First-principles data

- AlGaN2 [P3m1], -2% biaxial strain in the (11-20) plane: PET-MAD-S 1.6 (machine-learned potential) E_strain 11.01 meV/atom, average in-plane stress (tensile positive) -8.141 GPa
- Co4AgPdSn2 [No. 160]: PET-OMat-S (machine-learned potential) lowest zone-centre optic mode frequency (negative when imaginary) -54.08 cm-1
- Pd2Ni2GeSi3 [No. 6], under uniaxial strain of -0.75% in the [001] direction: PBE maximum first-shell bond length around germanium 2.697 Å, avg. transverse strain ε_T 0.292 %
- YGaAl2N4 [No. 111]: PBEsol theoretical band gap 1.8 eV